monoclinic hafnium oxide [#14], niobium-on-hafnium substitution, spin magnetic moments of 0 and 1 μB in charge states +1 and 0, respectively / r²SCAN / ΔQ (+1/0): 1.35 amu^½ Å / maximum atomic displacement between charge states +1 and 0: 0.10 Å